[transition-state theory on rev-vdW-DF2//r2SCAN+rVV10] clean Cu(111), reaction Ru(EtCp)(dmpd) → C14H19Ru* + H* (by C-H scission; Ru(EtCp)(dmpd) = (2,4-dimethylpentadienyl)(ethylcyclopentadienyl)ruthenium) at a full inhibitor layer of acetylacetone (enol) (bound by Hacac → C5H7O2* + ½ H2; 2.7 per nm²), 10 Pa gas pressure, 1.48 nm² cell (remark: not checked against measurements; an unconfirmed saddle; the inhibitors move aside, over an unknown barrier; with estimated vibrations): Arrhenius activation energy E_a with the adsorbed state as initial state, T = 250 °C = 2.19 eV, base-10 logarithm of the unimolecular rate constant from the adsorbed state in s⁻¹ at 250 °C = -7.0, log10(k_rev/s⁻¹) at 250 °C = 6.6, base-10 logarithm of the reactive sticking coefficient, 250 °C = -21.6
[transition-state theory on optB88-vdW//r2SCAN+rVV10] clean W(110), WF6 adsorbed on a full inhibitor layer of acetylacetone (enol) (bound by Hacac → C5H7O2* + ½ H2; 2.7 per nm²), 1.48 nm² surface unit cell (remark: not checked against measurements; the adsorbed precursor is ionized, so this holds only at about one per cell; with estimated vibrations): E_a(molecular desorption, 400 °C) in the Arrhenius rate law = 0.69 eV, log10 of the rate constant for non-dissociative desorption in s⁻¹ at 250 °C = 8.8, log10 of the rate constant for non-dissociative desorption in s⁻¹ at 400 °C = 10.3, log10 of the rate constant for non-dissociative desorption in s⁻¹ at 550 °C = 11.3
[transition-state theory on HSE06-D3(BJ)//r2SCAN+rVV10] a-HfO₂ with a surface OH coverage of 6.7 per nm², butylsilane adsorbed, 1.19 nm² surface unit cell (remark: not checked against measurements; one patch of a glass that a learned potential made): E_a(molecular desorption, 250 °C) in the Arrhenius rate law = 0.95 eV, log10 of the rate constant for non-dissociative desorption in s⁻¹ at 150 °C = 6.0, log10 of the rate constant for non-dissociative desorption in s⁻¹ at 250 °C = 8.1, log10 of the rate constant for non-dissociative desorption in s⁻¹ at 350 °C = 9.6, log10 of the rate constant for non-dissociative desorption in s⁻¹ at 450 °C = 10.6
[transition-state theory on rev-vdW-DF2//r2SCAN+rVV10] bare TiN(100), reaction [C5HF6O2]* + MoO2Cl2 → Cl* + [C5HF6O2]MoO2Cl* at a full inhibitor layer of hexafluoroacetylacetone (enol) (bound by Hhfac → C5HO2F6* + ½ H2; 2.8 per nm²), less one molecule per cell,, 1.78 nm² cell, gas at 10 Pa (remark: not checked against measurements; from a constrained structure, not a true saddle; its electronic state is in doubt; no saddle was found; with estimated vibrations): base-10 logarithm of the reactive sticking coefficient, 400 °C = 0.0
[transition-state theory on r2SCAN+rVV10] amorphous SiO2 with 4.1 OH per nm², trihydrido(trimethylamine)aluminium adsorbed, 1.45 nm² cell, gas at 10 Pa (remark: not checked against measurements; one patch of a glass that a learned potential made; the slab has a lower form): log10 θ_mol,eq (fractional, non-reactive) at 250 °C = -2.4
[rev-vdW-DF2//r2SCAN+rVV10] clean Ru(0001), reaction TiBr4 → TiBr4* (between the inhibitors) at a full inhibitor layer of butanethiol (bound by BuSH → C4H9S* + ½ H2; 5.7 per nm²), less one molecule per cell,, 1.57 nm² surface unit cell (remark: not checked against measurements; the adsorbed precursor is ionized, so this holds only at about one per cell; the inhibitors move aside, over an unknown barrier; the top may be a constrained point on the way into the layer): transition-state energy relative to the adsorbed state = 1.31 eV
[rev-vdW-DF2//r2SCAN+rVV10] wurtzite-structure (B4) CoO(0001) with 5.7 bridging OH per nm², standing in for the native oxide of cobalt, tricarbonyl(trimethylenemethane)ruthenium adsorbed on a full inhibitor layer of aniline (bound by aniline + OH* → C6H6N* + H2O; 3.6 per nm²), 1.40 nm² surface unit cell (remark: not checked against measurements; this method nearly closes the oxide's gap): energy change on adsorption of the intact molecule (negative if bound) = -0.56 eV
[transition-state theory on r2SCAN+rVV10] distorted bare cubic TaN(100) surface, MoO2Cl2 adsorbed on a full inhibitor layer of bis(dimethylamino)dimethylsilane (bound by SiMe2(NMe2)2 → SiC4H12N* + C2H6N*; 1.3 per nm²), 1.54 nm² surface unit cell (remark: not checked against measurements; its electronic state is in doubt; the ideal slab's distortion is peculiar to this cell; with estimated vibrations): E_a(molecular desorption, 400 °C) in the Arrhenius rate law = 5.34 eV, lg(A/s⁻¹) for desorption of the undissociated molecule, T = 400 °C = 19.8, log10 of the rate constant for non-dissociative desorption in s⁻¹ at 250 °C = -31.7, log10 of the rate constant for non-dissociative desorption in s⁻¹ at 400 °C = -20.2, log10 of the rate constant for non-dissociative desorption in s⁻¹ at 550 °C = -13.0
[r2SCAN+rVV10] disordered RuO2 layer on Ru(0001), with 3.8 OH per nm² (a model of ruthenium's native oxide), reaction C4H9S* + H2 → BuSH + H* at a full inhibitor layer of butanethiol (bound by BuSH + OH* → C4H9S* + H2O; 3.8 per nm²), 1.57 nm² cell (remark: this method missed its lab check on layers' densities and losses; one patch of a glass that a learned potential made; other bonds change too): overall reaction energy, separated reactants to separated products = 1.58 eV
[transition-state theory on optB88-vdW//r2SCAN+rVV10] H/Si(110) (1 H on each first-layer Si), reaction Ru(tmm)(CO)3 → Ru(tmm)(CO)2* + CO (Ru(tmm)(CO)3 = tricarbonyl(trimethylenemethane)ruthenium), 10 Pa gas pressure, 1.25 nm² cell (remark: r2SCAN+rVV10 missed its lab check on sticking probabilities): log10 of the net rate per site in s⁻¹ at 150 °C, ignoring competing reactions = -14.6, log10 of the net rate per site in s⁻¹ at 250 °C, ignoring competing reactions = -11.8, log10 of the net rate per site in s⁻¹ at 350 °C, ignoring competing reactions = -9.8, log10 of the net rate per site in s⁻¹ at 450 °C, ignoring competing reactions = -8.4
[transition-state theory on ωB97M-V//r2SCAN+rVV10] clean amorphous Al₂O₃, tricarbonyl(trimethylenemethane)ruthenium adsorbed on a full inhibitor layer of aniline (bound by aniline → C6H6N* + H*; 2.7 per nm²), less one molecule per cell,, 1.11 nm² surface unit cell (remark: not checked against measurements; one patch of a glass that a learned potential made; with estimated vibrations): E_a(molecular desorption, 250 °C) in the Arrhenius rate law = 0.90 eV, log10 of the rate constant for non-dissociative desorption in s⁻¹ at 150 °C = 6.8, log10 of the rate constant for non-dissociative desorption in s⁻¹ at 250 °C = 8.9, log10 of the rate constant for non-dissociative desorption in s⁻¹ at 350 °C = 10.2